| Crystal | Symmetry | Functional | Near-Fermi-level density of states (DOS, window half-width ≈ 0.2 eV) [states/eV per atom] | ⟨v<sub>F</sub>⟩ [10⁵ m/s] |
|---|---|---|---|---|
| orthorhombic V<sub>2</sub>Co | No. 69 | LDA | 1.378 | 2.711 |